Calculated properties

| formula | case | theory | remark | result |
|---|---|---|---|---|
| clean W(110) | reaction Hf(NMe2)4 → C8H23HfN4* + H* (by C-H scission; Hf(NMe2)4 = tetrakis(dimethylamido)hafnium) at a full inhibitor layer of (tert-butyl)(dimethylamino)dimethylsilane (bound by SiMe2(tBu)(NMe2) → SiC8H20N* + ½ H2; 2.0 per nm²), surface cell area 1.48 nm² | optB88-vdW//r2SCAN+rVV10 | not checked against measurements; the inhibitors move aside, over an unknown barrier | ΔE‡ relative to the separated reactants 1.70 eV; Ea from the adsorbed state 2.65 eV; ΔE‡ shift of the TS level by the inhibitor (inhibited − uninhibited, best site on each) 4.62 eV |
| OH-terminated a-WO3 (4.1 OH/nm²) as a model for tungsten native oxide | reaction O-H* + MoCl5 → O-MoCl4* + HCl at a full inhibitor layer of trimethoxy(propyl)silane (bound by Si(nPr)(OMe)3 + H* → SiC5H13O2* + CH4O; 2.0 per nm²), less one molecule per cell,, surface cell area 1.46 nm² | optB88-vdW//r2SCAN+rVV10 | not checked against measurements; from a constrained structure, not a true saddle; one patch of a glass that a learned potential made | ΔE‡ relative to the separated reactants -0.18 eV; Ea from the adsorbed state 0.92 eV; ΔE‡ shift of the TS level by the inhibitor (inhibited − uninhibited, best site on each) 0.20 eV |
| a-HfO2 (6.7 OH/nm²) | reaction [C7H17NO2Si]H* + Hf(NMe2)4 → [C7H17NO2Si]Hf(NMe2)3* + HNMe2 (Hf(NMe2)4 = tetrakis(dimethylamido)hafnium) at a full inhibitor layer of (3-aminopropyl)triethoxysilane (bound by APTES + H* → SiC7H18NO2* + C2H6O; 1.7 per nm²), less one molecule per cell,, surface cell area 1.19 nm² | HSE06-D3(BJ)//r2SCAN+rVV10 | not checked against measurements; one patch of a glass that a learned potential made; the reference layer relaxed to a lower form | ΔE‡ relative to the separated reactants 0.17 eV; Ea from the adsorbed state 1.69 eV; energy of the adsorbed products relative to the separated reactants -0.70 eV; overall reaction energy, separated reactants to separated products -0.25 eV |
| methyl-terminated amorphous SiO2 with residual OH (2.8 Si-CH3 and 1.4 OH per nm²), a model of SiOCH | reaction O-H* + TiI4 → O-TiI3* + HI at a full inhibitor layer of (dimethylamino)trimethylsilane (bound by SiMe3(NMe2) + H* → SiC3H9* + C2H7N; 0.7 per nm²), surface cell area 1.45 nm² | optB88-vdW//r2SCAN+rVV10 | not checked against measurements; one patch of a glass that a learned potential made; the slab may have a lower form | ΔE‡ relative to the separated reactants 0.27 eV; Ea from the adsorbed state 1.09 eV; ΔE‡ shift of the TS level by the inhibitor (inhibited − uninhibited, best site on each) 0.54 eV; energy of the adsorbed products relative to the separated reactants -0.28 eV; overall reaction energy, separated reactants to separated products 0.21 eV |
| bare TiN(100) | reaction MoO2Cl2 → MoO2Cl* + Cl* at a full inhibitor layer of iodoethane (bound by EtI → C2H5* + I*; 1.7 per nm²), 1.78 nm² cell | r2SCAN+rVV10 | not checked against measurements | ΔE‡ relative to the separated reactants -3.24 eV; Ea from the adsorbed state 0.43 eV; ΔE‡ shift of the TS level by the inhibitor (inhibited − uninhibited, best site on each) 0.72 eV; energy of the adsorbed products relative to the separated reactants -3.51 eV |
| clean (001) surface of C54-type TiSi2 | reaction Hf(NMe2)4 → Hf(NMe2)3* + NMe2* (Hf(NMe2)4 = tetrakis(dimethylamido)hafnium) at a full inhibitor layer of ethanol (bound by EtOH → C2H5O* + H*; 5.1 per nm²), less one molecule per cell,, surface cell area 1.57 nm² | r2SCAN+rVV10 | not checked against measurements; a lower path may exist; from a constrained structure, not a true saddle; the slab has a lower form | ΔE‡ relative to the separated reactants 0.48 eV; Ea from the adsorbed state 1.31 eV; ΔE‡ shift of the TS level by the inhibitor (inhibited − uninhibited, best site on each) 3.30 eV |
| disordered RuO2 layer on Ru(0001), with 3.8 OH per nm² (a model of ruthenium's native oxide) | reaction O-H* + CoCp2 → O-Co(C5H5)* + CpH (CoCp2 = bis(cyclopentadienyl)cobalt), 1.57 nm² cell | rev-vdW-DF2//r2SCAN+rVV10 | r2SCAN+rVV10 missed its lab check on barriers; its electronic state is in doubt; one patch of a glass that a learned potential made | ΔE‡ relative to the separated reactants -0.04 eV |
| Ru(0001) with O adatoms occupying 25% of the hcp hollow sites in a (2×2) array | reaction Ru(EtCp)2 → C14H17Ru* + H* (by C-H scission, with the H going to the surface's O; Ru(EtCp)2 = bis(ethylcyclopentadienyl)ruthenium) at a full inhibitor layer of butanethiol (bound by BuSH → C4H9S* + ½ H2; 5.7 per nm²), less one molecule per cell,, surface cell area 1.76 nm² | r2SCAN+rVV10 | not checked against measurements; from a constrained structure, not a true saddle; the inhibitors move aside, over an unknown barrier; the reference layer relaxed to a lower form | ΔE‡ relative to the separated reactants 2.96 eV; Ea from the adsorbed state 3.57 eV; ΔE‡ shift of the TS level by the inhibitor (inhibited − uninhibited, best site on each) 3.77 eV |
| clean Mo(110) | reaction AlCl3 → AlCl2* + Cl* at a full inhibitor layer of butanethiol (bound by BuSH → C4H9S* + ½ H2; 5.9 per nm²), surface cell area 1.54 nm² | r2SCAN+rVV10 | not checked against measurements; from a constrained structure, not a true saddle; the inhibitors move aside, over an unknown barrier; the top may be a constrained point on the way into the layer | ΔE‡ relative to the separated reactants 2.09 eV; ΔE‡ shift of the TS level by the inhibitor (inhibited − uninhibited, best site on each) 4.78 eV |
| clean Pt(111) | reaction Ru(tmm)(CO)3 → C7H5O3Ru* + H* (by C-H scission; Ru(tmm)(CO)3 = tricarbonyl(trimethylenemethane)ruthenium) at a full inhibitor layer of acetic acid (bound by AcOH → C2H3O2* + ½ H2; 7.2 per nm²), less one molecule per cell,, surface cell area 1.67 nm² | rev-vdW-DF2//r2SCAN+rVV10 | not checked against measurements; the top may be a constrained point on the way into the layer | ΔE‡ relative to the separated reactants 2.11 eV; ΔE‡ shift of the TS level by the inhibitor (inhibited − uninhibited, best site on each) 4.44 eV |
| bare cubic TaN(100), distorted | reaction MoO2Cl2 → MoO2Cl* + Cl* at a full inhibitor layer of pyridine (bound by pyridine → C5H4N* + ½ H2; 5.2 per nm²), less one molecule per cell,, 1.54 nm² cell | optB88-vdW//r2SCAN+rVV10 | not checked against measurements; a lower path may exist; from a constrained structure, not a true saddle; its electronic state is in doubt; the ideal slab's distortion is peculiar to this cell; the top may be a constrained point on the way into the layer | ΔE‡ relative to the separated reactants -1.10 eV; ΔE‡ shift of the TS level by the inhibitor (inhibited − uninhibited, best site on each) 3.98 eV |
| clean Cu(110) | reaction [C6H5N]H* + Hf(NMe2)4 → [C6H5N]Hf(NMe2)3* + HNMe2 (Hf(NMe2)4 = tetrakis(dimethylamido)hafnium) at a full inhibitor layer of aniline (bound by aniline → C6H6N* + ½ H2; 3.7 per nm²), less one molecule per cell,, surface cell area 1.08 nm² | optB88-vdW//r2SCAN+rVV10 | not checked against measurements | ΔE‡ relative to the separated reactants -0.66 eV; Ea from the adsorbed state 0.92 eV; energy of the adsorbed products relative to the separated reactants -0.73 eV; overall reaction energy, separated reactants to separated products -0.69 eV |